Benchmark for K2Co(SeO4)2·6H2O (P21/c)

### Density
| source | value | notes |
|---|---|---|
| measured | 2.51 g/cm³ | monoclinic |
| measured | 2.514 g/cm³ | monoclinic |
| r2SCAN+U | 2.57 g/cm³ | calculated |